Simulation summary

| Formula | Space group | System | Theory | Density of states within about 0.2 eV of the Fermi level [states/eV per atom] |
|---|---|---|---|---|
| monoclinic HfTa₃Rh₄ | Cm | (001)-plane biaxial strain: +1.6%, cell clamped out of plane | DFT-r2SCAN | 0.789 |